We ran r2SCAN on TiPd$_{3}$Zn$_{2}$ (P4/mmm) and found that its DOS within ~0.4 eV of E$_{F}$ is 0.429 states/eV per atom, its spin polarization near the Fermi level is 18.63 % and its largest atomic spin magnetic moment is 0.673 μB.
We ran PBEsol on In substituting for Ag (next to 12 Ag) in Ag2Al (P4/nmm) (1 in 16) and found that its energy of substitution is -0.30 eV.
When an iodine dopant on a selenium site in 1T-HfSe$_{2}$ (P$\bar{3}$m1) (1 in 18) is calculated with MS2 (remark: doubtful: it includes the strain energy of another functional's geometry), the energy of substitution is 0.58 eV.
When Ta5Al6 (Cmmm) is calculated with MS-PBEl (remark: doubtful: it includes the strain energy of another functional's geometry), the E$_{form}$ is -0.17 eV per atom.
We ran HSE06 on InAl$_{7}$N$_{8}$ (Pm) and found that its calculated maximum bandgap in the neighbourhood of the Fermi energy is 3.945 eV and its calculated E$_{LUMO}$ − E$_{HOMO}$ is 3.945 eV.
When a (100)-oriented Zn$_{4}$STe$_{3}$ surface (I$\bar{4}$2m) (14.7 Å film) is calculated with HSE06, the mean NN distance is 2.445 Å, the z$_{max}$ − z$_{min}$ of the slab's atomic positions is 12.46 Å and the minimum distance between any two atoms is 2.223 Å.
When a 2D slab of RhTeCl is calculated with HSE06, the calculated maximum bandgap in the neighbourhood of the Fermi energy is 2.294 eV and the calculated E$_{LUMO}$ − E$_{HOMO}$ is 2.294 eV.
When the (10-10) surface of CoPtCu4 (P-3m1) (9.0 Å film) is calculated with WC (remark: doubtful: it includes the strain energy of another functional's geometry), the surface energy γ is 1.86 J/m^2.
When a rhenium dopant on a tin site (6-fold site) in Pt$_{2}$Sn$_{3}$ (P6$_{3}$/mmc) (16.7% Re) is calculated with TM, the DOS within ~0.4 eV of E$_{F}$ is 0.373 states/eV per atom, the spin polarization near the Fermi level is 12.80 %, the net magnetic moment of the simulation cell (spin only) is 1.557 μB and the largest atomic spin magnetic moment is 1.419 μB.
When a carbon dopant on a nitrogen site (site 2 of 4) in TaNb$_{4}$V$_{2}$N$_{7}$ (P$\bar{6}$m2) (3.57% C) is calculated with r2SCAN+rVV10, the calculated E$_{LUMO}$ − E$_{HOMO}$ is 0.000 eV.
We ran HSE06 on an aluminum dopant on a zinc site (site 1 of 2) in HgZn$_{2}$S$_{3}$ (R3m) (1 in 8) (remark: doubtful: it includes the strain energy of another functional's geometry) and found that its energy of substitution is 0.74 eV.
When La$_{4}$AsPTe$_{2}$ (Pmm2) is calculated with HSE06, the longitudinal sound velocity v$_{l}$ (polycrystalline) is 4.299 km s⁻¹, the transverse elastic wave velocity in the polycrystal is 2.442 km s⁻¹ and the elastic Debye temperature θ$_{D}$ is 257.0 K.
When the (11-20) surface of Zr2Pd3NiAl2 (P3m1) (10.5 Å film) is calculated with HSE06 (remark: doubtful: it includes the strain energy of another functional's geometry), the surface energy γ is 1.88 J/m^2.
We ran HSE06 on a (010)-oriented LaCo$_{2}$Ga$_{5}$ surface (Immm) (13.7 Å film) and found that its E$_{vac}$ − E$_{F}$ is 3.93 eV.
We ran r2SCAN on Ag$_{2}$SiSeTe$_{2}$ (Cmc2$_{1}$) and found that its hole effective mass m$_{h}$* harmonically averaged over directions is 0.586 m_e.
When a neutral magnesium monovacancy in MgIn$_{2}$HfO$_{6}$ (R3) (40-atom cell, from the pure elements) is calculated with r2SCAN, the energy of formation is 9.83 eV.
When Cs3Rb2AuBi2 (R-3m) is calculated with HSE06, the shear modulus (VRH average) is 5.81 GPa, the Hill-averaged Young's modulus is 15.14 GPa, the elastic tensor component C$_{11}$ is 24.25 GPa, the elastic tensor component C$_{12}$ is 10.01 GPa, the elastic tensor component C$_{13}$ is 3.71 GPa and the elastic tensor component C$_{33}$ is 31.67 GPa.
We ran PBEsol on NaLi$_{3}$Cu$_{2}$As$_{2}$ (Pm) and found that its cell volume per atom is 17.0 Å3/atom.
When a thin film exposing the (001) face of Sr$_{5}$Sn$_{2}$ (about 8 Å thick) is calculated with WC, the DOS within ~0.2 eV of E$_{F}$ is 0.698 states/eV per atom.
When Cl substituting for F (next to 1 V) in Cs2VF4 (I4/mmm) (1 in 20) is calculated with TASK (remark: not the ground state), the net magnetic moment of the simulation cell (spin only) is 15.01 μB and the largest atomic spin magnetic moment is 2.788 μB.
We ran HISS on Co4Zn (I4/m) and found that its DOS within ~0.2 eV of E$_{F}$ is 0.371 states/eV per atom, its spin polarization near the Fermi level is -43.20 % and its largest atomic spin magnetic moment is 1.817 μB.
When a hafnium dopant on a tungsten site (next to 8 W) in NbW$_{3}$Mo$_{2}$ (P4/mmm) (1 in 12) is calculated with r2SCAN, the energy of substitution is 0.02 eV.
We ran r2SCAN on a neutral Ag vacancy (site 2 of 2) in Ag2GaAlO4 (I-4) (32-atom cell) and found that its average displacement of first-nearest-neighbor atoms away from the defect site is 0.014 Å and its maximum atomic displacement in the host lattice is 0.133 Å.
We ran PBEsol on the neutral P vacancy (VP) in filled skutterudite CeRu4P12 (34-atom cell) (remark: doubtful) and found that its net magnetic moment of the simulation cell (spin only) is 0.410 μB and its largest atomic spin magnetic moment is 0.232 μB.
We ran PBEsol on Zr$_{6}$B$_{2}$CS$_{3}$ (C2/m) and found that its cell volume per atom is 15.6 Å3/atom.
When a (001)-oriented Ni$_{8}$ZnSi$_{2}$ surface (Immm) (15.8 Å film) is calculated with r2SCAN+rVV10, the E$_{vac}$ − E$_{F}$ is 5.07 eV.
We ran HISS on neutral lithium at an interstitial site in Ca$_{4}$Ti$_{4}$O$_{11}$ (Pm) (38-atom cell) and found that its net magnetic moment of the simulation cell (spin only) is 1 μB and its largest atomic spin magnetic moment is 0.646 μB.
We ran mBEEF on a (10$\bar{1}$0)-oriented Sc$_{4}$CoPd$_{2}$Zn surface (R$\bar{3}$m) (6.6 Å film) and found that its calculated band-gap energy is 0.00 eV.
We ran LAK on a neutral calcium antisite on the strontium site in Sr$_{3}$Ca$_{3}$As$_{4}$P$_{2}$ (P$\bar{6}$2m) (36-atom cell, from the pure elements) (remark: doubtful: it includes the strain energy of another functional's geometry) and found that its energy of formation is -0.01 eV.
When a tellurium dopant on a chlorine site in Sr$_{2}$CuO$_{2}$Cl$_{2}$ (I4/mmm) (1 in 10) is calculated with r2SCAN, the energy of substitution is 3.88 eV.
We ran PBEsol on a thin film exposing the (001) face of Sr$_{3}$Au$_{2}$Ge$_{2}$ (about 14 Å thick (on the ordered crystal's own axes), with Ba for the outermost Sr) and found that its DOS within ~0.2 eV of E$_{F}$ is 0.889 states/eV per atom.
When a (100)-oriented Ni$_{3}$CuAl$_{2}$ surface (Cmmm) (3.5 Å film) is calculated with PBEsol, the E$_{vac}$ − E$_{F}$ is 4.56 eV.